With HSE06 ΔSCF on r2SCAN geometries, we obtain for an O atom (neighbours Zn at 1.97 Å (which has 4 O), In at 2.02 Å (5 O), Zn at 2.04 Å (5 O); 3.74 Å from the defect) at an O vacancy (charge 0; the missing O was bonded to 1 In and 3 Zn; nearest metals Zn at 1.9 Å, In at 2.2 Å, Zn at 2.3 Å, Zn at 2.3 Å and In at 3.3 Å) in a-In-Zn-O (cation ratio In:Zn = 2:1) (remark: not checked against measurements; a learned potential made the glass; includes a lasting rearrangement of the glass) a core-level O 1s binding-energy shift (relative to its element's mean in the defect-free film) of -0.19 eV.